Q: What does SevenNet-l3i5 (machine-learned potential) give for Ir<sub>3</sub>S<sub>2</sub>Te<sub>4</sub> (C2/m, #12)?
A: The Debye characteristic temperature from elastic data is 184.7 K.

Task: estimate the r²SCAN result for BaPbAl<sub>4</sub>O<sub>8</sub> (Pm, #6).
Answer: Debye characteristic temperature from elastic data 410.3 K

Q: What does GGA-PBEsol give for AgBi2S3F (P21/m)?
A: The Debye characteristic temperature from elastic data is 171.8 K.

Task: estimate the GGA-PBEsol result for LuTaO4 (C2/m).
Answer: Debye characteristic temperature from elastic data 330.6 K

Task: estimate the r²SCAN result for YTaN<sub>2</sub>O (Pmc2<sub>1</sub>, #26).
Answer: Debye characteristic temperature from elastic data 429.6 K

Q: What does PET-OMat-S (machine-learned potential) give for Fe<sub>5</sub>As<sub>4</sub> (Imm2, #44)?
A: The Debye characteristic temperature from elastic data is 382.2 K.

Task: estimate the GGA-PBEsol result for MoNiAu2 (P4mm).
Answer: Debye characteristic temperature from elastic data 272.4 K

Task: estimate the MACE-MPA-0 (machine-learned potential) result for CrIr<sub>5</sub> (Amm2, #38).
Answer: Debye characteristic temperature from elastic data 404.2 K

Task: estimate the GGA-PBEsol result for SrGaAlS<sub>4</sub> (P4/nbm, #125).
Answer: Debye characteristic temperature from elastic data 315.5 K

Task: estimate the MACE-MPA-0 (machine-learned potential) result for MnFeCu<sub>2</sub>Te<sub>4</sub> (P-42m, #111) (remark: not the ground state).
Answer: Debye characteristic temperature from elastic data 176.9 K

Q: What does EAM (force field) give for Ni<sub>3</sub>Pt<sub>3</sub>Al<sub>2</sub> (Fmmm, #69) (remark: doubtful: it relaxed to a cell whose proportions differ from the given one's by over 8%)?
A: The Debye characteristic temperature from elastic data is 280.9 K.

Task: estimate the GGA-PBEsol result for MgSc6Ir5 (Immm).
Answer: Debye characteristic temperature from elastic data 335.6 K

Task: estimate the PET-MAD-S 1.6 (machine-learned potential) result for Li<sub>3</sub>Ag<sub>2</sub>Cu (Amm2, #38).
Answer: Debye characteristic temperature from elastic data 269.3 K

Task: estimate the r²SCAN result for BaPbTiSnO6 (Pmmm).
Answer: Debye characteristic temperature from elastic data 499.4 K

Task: estimate the GGA-PBEsol result for YInSnBr6 (P312).
Answer: Debye characteristic temperature from elastic data 106.1 K

Q: What does PET-MAD-S 1.6 (machine-learned potential) give for SrAu<sub>2</sub>SnS<sub>4</sub> (I222, #23)?
A: The Debye characteristic temperature from elastic data is 114.1 K.

Q: What does GGA-PBEsol give for ordered Hg<sub>0.2</sub>Zn<sub>0.8</sub>Te (I-4m2, #119)?
A: The Debye characteristic temperature from elastic data is 200.3 K.

Task: estimate the GGA-PBEsol result for Pt<sub>3</sub>ZnSb<sub>2</sub> (Cmcm, #63).
Answer: Debye characteristic temperature from elastic data 220.0 K

Q: What does PET-MAD-S 1.6 (machine-learned potential) give for Pb4ZnSnHg2Te8 (C2/m)?
A: The Debye characteristic temperature from elastic data is 144.4 K.

Task: estimate the GGA-PBEsol result for Ti3SiO (Cmcm).
Answer: Debye characteristic temperature from elastic data 630.8 K

Q: What does HSE12s give for Li<sub>5</sub>Sc<sub>3</sub> (Cmmm, #65)?
A: The Debye characteristic temperature from elastic data is 264.7 K.

Task: estimate the GGA-PBEsol result for NbC (Amm2) (remark: doubtful: it relaxed to a cell whose proportions differ from the given one's by over 8%).
Answer: Debye characteristic temperature from elastic data 552.4 K
Measurements on NbC (NaCl type, Fm-3m) find a Debye temperature of 761 K (calorimetric).

Task: estimate the EAM (force field) result for CoPd<sub>4</sub>Pt<sub>4</sub> (Cm, #8).
Answer: Debye characteristic temperature from elastic data 287.6 K

Q: What does GGA-PBEsol give for Zr6C5O (C2/m)?
A: The Debye characteristic temperature from elastic data is 710.9 K.